crystal	system	method	remark	result
cleavage of the Si–Si bond in the Si cluster model Si(SiH$_{3}$)F$_{2}$-SiH$_{3}$ by HF in water	associative pathway, 3 additional explicit waters, etchant concentration 1 mol/L	ωB97M-V/C-PCM//B3LYP-D4	this method missed its lab check	largest free energy barrier at 25 °C measured from the reactants or any preceding minimum 81.4 kJ/mol; decadic logarithm of the Eyring–Polanyi rate per bond in s⁻¹ at 25 °C with etchant at 1 mol dm⁻³ -1.5
aqueous SiH(GeH$_{3}$)(SiH$_{3}$)-GeH$_{3}$ + HF$_{2}$⁻ reaction (Si–Ge cleavage, SiGe cluster model)	associative pathway, 3 additional explicit waters, etchant concentration 1 mol/L	LC-ωPBE-D3(BJ)/SMD//B3LYP-D4	this method missed its lab check; ωB97M-V's barriers for Ge and SiGe are far above those from measured etch rates	largest free energy barrier at 25 °C measured from the reactants or any preceding minimum 114.3 kJ/mol; decadic logarithm of the Eyring–Polanyi rate per bond in s⁻¹ at 25 °C with etchant at 1 mol dm⁻³ -7.2
aqueous scission of the silicon–oxygen bond in SiF$_{3}$-OSi(OH)$_{3}$ (a molecular model for SiO$_{2}$) by H$_{3}$PO$_{4}$ in the presence of H$_{3}$O⁺	3 further explicit waters, etchant at 1 mol/L, its parts already together, a second alternative to the lowest path found, associative path	ωB97M-V/C-PCM//B3LYP-D4	this method missed its lab check	largest free energy barrier at 25 °C measured from the reactants or any preceding minimum 62.3 kJ/mol
Si-O bond breaking by HF in the water-solvated Si(CH$_{3}$)$_{2}$(OH)-OH cluster model of a low-permittivity organosilicate	associative pathway, 3 additional explicit waters, etchant concentration 1 mol/L	r²SCAN-D4/SMD//B3LYP-D4	this method missed its lab check	largest free energy barrier at 25 °C measured from the reactants or any preceding minimum 77.3 kJ/mol; decadic logarithm of the Eyring–Polanyi rate per bond in s⁻¹ at 25 °C with etchant at 1 mol dm⁻³ -0.7
Si nitride Si-N scission by HF (Si(NH$_{2}$)$_{3}$-NHSi(NH$_{2}$)$_{3}$ cluster, aqueous phase)	extra explicit waters: 3, etchant: 1 M, mechanism: associative, path: alternative to the lowest found	LC-ωPBE-D3(BJ)/SMD//B3LYP-D4	this method missed its lab check; ωB97M-V's Si-N barriers are far below those from measured etch rates	largest free energy barrier at 25 °C measured from the reactants or any preceding minimum 58.2 kJ/mol
the aqueous cleavage of the Si-Si bond of Si(SiH3)2(OH)-SiH3 (a cluster model of silicon) by water	2 further explicit waters, in pure water, an alternative to the lowest path found, associative path	LC-ωPBE-D3(BJ)/SMD//B3LYP-D4	this method missed its lab check	largest free energy barrier at 25 °C measured from the reactants or any preceding minimum 135.7 kJ/mol
aqueous cleavage of the Ge-S bond of Ge(OH)3-SGeH3 (a cluster model of sulfur-passivated germanium) by H3PO4	associative pathway, 3 additional explicit waters, etchant concentration 1 mol/L	LC-ωPBE-D3(BJ)/SMD//B3LYP-D4	this method missed its lab check	largest free energy barrier at 25 °C measured from the reactants or any preceding minimum 82.3 kJ/mol; decadic logarithm of the Eyring–Polanyi rate per bond in s⁻¹ at 25 °C with etchant at 1 mol dm⁻³ -1.6
the aqueous cleavage of the Si-N bond of Si(NH2)3-NH2 (a cluster model of silicon nitride) by H3PO4	3 further explicit waters, etchant at 1 mol/L, associative path	r²SCAN-D4/SMD//B3LYP-D4	this method missed its lab check; ωB97M-V's Si-N barriers are far below those from measured etch rates	largest free energy barrier at 25 °C measured from the reactants or any preceding minimum 42.2 kJ/mol; decadic logarithm of the Eyring–Polanyi rate per bond in s⁻¹ at 25 °C with etchant at 1 mol dm⁻³ 5.4
breaking of the Si-O bond of SiH$_{3}$-OH with HF as the aqueous etchant	associative pathway, 3 additional explicit waters, etchant concentration 1 mol/L	ωB97M-V/C-PCM//B3LYP-D4	this method missed its lab check	largest free energy barrier at 25 °C measured from the reactants or any preceding minimum 60.6 kJ/mol; decadic logarithm of the Eyring–Polanyi rate per bond in s⁻¹ at 25 °C with etchant at 1 mol dm⁻³ 2.2
breaking of the Si-N bond by F⁻(aq) in silicon nitride modeled as the cluster Si(NH$_{2}$)F$_{2}$-NHSiH$_{3}$	associative pathway, 3 additional explicit waters, etchant concentration 1 mol/L	DLPNO-CCSD(T)/CBS//B3LYP-D4 plus ωB97M-V/SMD solvation	this method missed its lab check; ωB97M-V's Si-N barriers are far below those from measured etch rates	activation free energy at 25 °C (largest rise from the reactants or any earlier minimum, on or off the pathway) 68.0 kJ/mol; decadic logarithm of the Eyring–Polanyi rate per bond in s⁻¹ at 25 °C with etchant at 1 mol dm⁻³ 0.9
aqueous cleavage of the Si-H bond of SiH(SiH3)2-H (a cluster model of silicon) by acid hydrolysis with H3O⁺	adduct-free direct pathway, 1 M etchant, 3 added explicit waters	ωB97M-V/SMD//B3LYP-D4	this method missed its lab check; probably too high, as the hydronium must stay beside the bond	largest free energy barrier at 25 °C measured from the reactants or any preceding minimum 138.9 kJ/mol; decadic logarithm of the Eyring–Polanyi rate per bond in s⁻¹ at 25 °C with etchant at 1 mol dm⁻³ -11.5; per-bond log_10(k$_{TST}$/L mol⁻¹ s⁻¹) at 25 °C in the dilute limit -11.5
aqueous oxidation of the Si-As bond of SiH2(OH)-AsH2 (a cluster model of arsenic-doped silicon) by peracetic acid	multistep oxidation in 1 M etchant with 3 extra explicit solvent waters	r²SCAN-D4/SMD//B3LYP-D4	this method missed its lab check; B3LYP-D4 and ωB97M-V disagree, so the saddle may be misplaced	largest free energy barrier at 25 °C measured from the reactants or any preceding minimum 46.6 kJ/mol; decadic logarithm of the Eyring–Polanyi rate per bond in s⁻¹ at 25 °C with etchant at 1 mol dm⁻³ 4.6
the aqueous cleavage of the Sn-O bond of Sn(OH)2F-OSn(OH)3 (a cluster model of SnO2) by water	3 further explicit waters, in pure water, hydrolysis	r²SCAN-D4/SMD//B3LYP-D4	this method missed its lab check; the metal has fewer neighbors than in many solids, so may react far more easily than its film; the metal may hold too few waters; ωB97M-V's barriers on metals are below measured ones; forms with a further bridge, which can be much lower, were left out	largest free energy barrier at 25 °C measured from the reactants or any preceding minimum 44.9 kJ/mol; per-bond log10 TST rate (rate in s⁻¹) in water alone at T = 25 °C 4.9
the aqueous cleavage of the Si-H bond of Si(SiH3)(CH3)(OH)-H (a cluster model of silicon with carbon) by water	3 further explicit waters, in pure water, associative path	ωB97M-V/C-PCM//B3LYP-D4	this method missed its lab check	largest free energy barrier at 25 °C measured from the reactants or any preceding minimum 132.6 kJ/mol; per-bond log10 TST rate (rate in s⁻¹) in water alone at T = 25 °C -10.4
aqueous cleavage of the Si-Si bond of SiH2(OH)-SiH2PH2 (a cluster model of phosphorus-doped silicon) by HF2⁻	extra explicit waters: 3, etchant: 1 M, mechanism: associative, path: alternative to the lowest found	LC-ωPBE-D3(BJ)/SMD//B3LYP-D4	this method missed its lab check	largest free energy barrier at 25 °C measured from the reactants or any preceding minimum 92.1 kJ/mol
aqueous cleavage of the Si-Si bond of SiH3-SiH3 (a cluster model of silicon) by F⁻ with NH4⁺	3 extra explicit H2O, [preassociated etchant] = 1 M, associative mechanism	LC-ωPBE-D3(BJ)/SMD//B3LYP-D4	this method missed its lab check; rough, as its top isn't a saddle	largest free energy barrier at 25 °C measured from the reactants or any preceding minimum 113.8 kJ/mol; log10 of the Eyring rate constant per bond (s⁻¹) at 25 °C and 1 M preassociated etchant -7.1